First-principles data

With HSE06+D3(BJ), we obtain for a neutral sulfur monovacancy (site 1 of 4) in Ti3S4Se2 (space group P3m1, #156) (36-site supercell) a density of states within about 0.4 eV of the Fermi level of 0.230 states/eV per atom.
With r²SCAN+SOC, we obtain for a neutral Te vacancy in YAsTe (space group P4/nmm) (48-atom cell, from the pure elements) (remark: doubtful: it includes the strain energy of another functional's geometry) a formation energy of 1.2 eV.
With DFT (PBEsol), we obtain for Hf2InN (space group R-3m) a density of states within about 0.4 eV of the Fermi level of 0.374 states/eV per atom.
Calculations on a neutral fluorine monovacancy (next to 1 Li, 1 Na and 2 Y) in Y2LiNaF8 (space group Cmcm, #63) (24-atom simulation cell, with respect to the elemental phases) with r²SCAN+D3(BJ) yield a formation energy of 7.0 eV.
With DFT (PBEsol), we obtain for a (001) slab of In2Zr (~14 Å thick, outermost In replaced by Zn) a work function of 3.8 eV.
With HISS+SOC, we obtain for a sheet of ZrNbSe4 (space group P2/m) (1 layer) (remark: doubtful) a work function of 5.2 eV.
With vdW-DF-C09, we obtain for the In2IrCa (001) surface (space group Cmcm, #63) (film thickness 8.0 Å) a density of states within about 0.2 eV of the Fermi level of 0.517 states/eV per atom.
Calculations on a neutral Co-on-Ti antisite in TiCoAl2 (space group P4/mmm) (32-atom cell, from the pure elements) with DFT (PBEsol) yield a formation energy of 0.7 eV.
Calculations on Zn7MgS8 (space group P3m1, #156) with hybrid DFT (HSE06) yield a theoretical widest gap near the Fermi level of 3.557 eV and a theoretical gap between filled and empty levels of 3.557 eV.
Calculations on W9VNbTa (space group Imm2, #44) with DFT (r2SCAN) yield a mean distance from Ta to its 8 nearest neighbours of 2.761 Å.
With PET-OMat-S (machine-learned potential), we obtain for AuSnNb4C2 (space group C2/m, #12) (remark: doubtful: the cell and its end members may not have kept one structure) an energy of mixing from Nb2AuC and Nb2SnC in the P63/mmc structure of -34.95 meV/atom.
With DFT (r2SCAN), we obtain for the Co4RhTi5 (110) surface (space group P4/mmm, #123) (film thickness 8.3 Å) (remark: doubtful: it includes the strain energy of another functional's geometry) a surface energy of 2.1 J/m².
Calculations on Ga2MgS2Te2 (space group P1, #1) with DFT (r2SCAN) yield a bulk modulus of 36 GPa.
Calculations on a substitutional thallium impurity at the tin site in Sn2SrCs2S4 (space group C2/m, #12) (1 out of 6) with hybrid DFT (HSE06) yield a theoretical widest gap near the Fermi level of 1.403 eV and a theoretical gap between filled and empty levels of 0.000 eV.
With DFT (r2SCAN), we obtain for In2Hf5 (space group C2/m, #12) a volume of 22 Å³ per atom.
With HISS, we obtain for a neutral palladium monovacancy (10-fold site) in Sn2Pd6P (space group P31m, #157) (27-site supercell) a density of states within about 0.4 eV of the Fermi level of 0.219 states/eV per atom.
With DFT (PBEsol), we obtain for Hf2PSe (space group R3m, #160) a density of states within about 0.2 eV of the Fermi level of 0.605 states/eV per atom and a mean Fermi velocity of 4.773 10⁵ m/s.
Calculations on rock-salt LaN (space group Fm-3m, #225) with MACE-MPA-0 (machine-learned potential) yield a shear modulus (Hill average) of 61.65 GPa, a Young's modulus (Hill average) of 158.7 GPa, an elastic constant C11 of 194.0 GPa, an elastic constant C12 of 88.93 GPa, an elastic constant C44 of 68.62 GPa and a Poisson's ratio (Hill average) of 0.287.
Calculations on In4Au5AgSb4 (space group P-1, #2) with DFT (r2SCAN) yield a density of states within about 0.4 eV of the Fermi level of 0.367 states/eV per atom.
Calculations on the (10-11) surface of Ni3Sn4 (space group R-3m) (10.5 Å film) with DFT (LDA) yield a density of states within about 0.2 eV of the Fermi level of 0.557 states/eV per atom.
Calculations on a substitutional tin impurity at the aluminum site in AlCoF6 (space group R-3, #148) (1 out of 4) with DFT (r2SCAN) (remark: doubtful: the run may have ended in a false, metastable or unconverged electronic or spin state) yield a density of states within about 0.4 eV of the Fermi level of 0.224 states/eV per atom, a spin polarisation near the Fermi level of -100 %, a net spin moment of the cell of 15 μB and a largest spin moment on one atom of 3.148 μB.
With DFT (r2SCAN), we obtain for the NiRuTi2Sb2 (110) surface (space group I-42d, #122) (film thickness 8.5 Å) a mean distance to the nearest neighbour of 2.459 Å, a distance between the film's outermost nuclei of 6.895 Å and a shortest distance between two atoms of 2.331 Å.
With HSE06+D3(BJ), we obtain for a substitutional arsenic impurity at the selenium site (next to 2 Ta and 1 Zr) in TaZr2Se6 (space group P-1, #2) (1 out of 24) (remark: doubtful: it includes the strain energy of another functional's geometry) a substitution energy of 1.3 eV.
Calculations on a substitutional tin impurity at the zirconium site (next to 2 C and 4 N) in ZrHfCN (space group P4mm, #99) (1 out of 12) with optB88-vdW (remark: doubtful: it includes the strain energy of another functional's geometry) yield a substitution energy of 6.8 eV.
With optPBE-vdW, we obtain for a substitutional gallium impurity at the tin site in Sn3PtIr2La3 (space group P31m, #157) (1 out of 9) (remark: doubtful: it includes the strain energy of another functional's geometry) a substitution energy of 0.2 eV.
Calculations on the (100) surface of Ta8V (space group I4/mmm) (9.7 Å film) with PET-OMat-S (machine-learned potential) yield a surface energy of 2.4 J/m².
With hybrid DFT (HSE06), we obtain for a neutral N interstitial in Sc4Rh3Cu (space group P4/mmm) (32-atom cell) a density of states within about 0.4 eV of the Fermi level of 0.323 states/eV per atom.
With DFT (PBEsol), we obtain for La5Pd2Au (space group I4/mcm) a density of states within about 0.4 eV of the Fermi level of 1.120 states/eV per atom.
Calculations on a substitutional iron impurity at the molybdenum site in MoHf2O6 (space group P-1, #2) (1 out of 4) with DFT (r2SCAN) yield a net spin moment of the cell of 8.012 μB and a largest spin moment on one atom of 3.714 μB.
Calculations on the BiCuSr (11-20) surface (space group P6_3/mmc, #194) (film thickness 4.6 Å) with DFT (r2SCAN) yield a theoretical band gap of 1.1 eV.
With DFT (PBEsol), we obtain for the Sc5AsSe4 (100) surface (space group Immm, #71) (film thickness 3.8 Å) (remark: doubtful: the cell's symmetry or starting geometry may have kept it from a lower structure) a surface energy of 1.0 J/m².
Calculations on Mn substituting for Fe in Ca2LaFeO6 (space group R-3) (1 in 4) with DFT (PBEsol) (remark: not the ground state) yield a substitution energy of -0.8 eV.